Calculated properties

PBEsol predicts that a (010)-oriented V5Ir surface (space group Cmmm) (d_slab = 12.5 Å) has a surface energy of 3.34 J/m2.

HSE06 predicts that a (100)-oriented CdZn2S3 surface (space group Imm2) (d_slab = 5.8 Å) has a surface energy of 0.46 J/m2.

PBEsol predicts that a neutral O vacancy in SrB2NbO6 (space group R-3) (30-atom cell, from the pure elements) has a defect formation energy of 5.29 eV.

PET-OMat-S (machine-learned potential) gives Cu2NiGeO5 (space group C2/m) a shear modulus (Hill average) of 40.58 GPa, a Young's modulus (Hill average) of 108.0 GPa, a highest zone-centre vibration of the computed cell of 758.1 cm⁻¹, a Poisson's ratio (Hill average) of 0.331, a longitudinal speed of sound in a polycrystal of 5.585 km/s and a transverse speed of sound in a polycrystal of 2.807 km/s.

rSCAN predicts that a Sr-for-Y substitution (Sr(Y)) in β-yttrium disilicate (space group C2/m) (1 of 6 replaced) (remark: doubtful: it includes the strain energy of another functional's geometry) has a substitution energy of 4.62 eV.

HSE06 predicts that an I-for-Br substitution (I(Br)) in a sheet of C3NH5Br (1 of 4 replaced) (remark: doubtful) has an ionization energy of 7.15 eV.

r2SCAN gives P substituting for Se (next to 3 Cd and 1 Hg) in Cd2Hg2SSe3 (space group R3m) (1 in 12) a lattice constant a of 4.285 Å, a lattice constant c of 42.39 Å, a mean distance from the doped site to its 4 nearest neighbours of 2.485 Å and a change in volume per atom of -1.109 %.

HSE06 predicts that a (100)-oriented high-pressure uranium trioxide surface (d_slab = 5.2 Å) has a mean distance to the nearest neighbour of 1.870 Å, a distance between the film's outermost nuclei of 5.602 Å and a shortest distance between two atoms of 1.745 Å.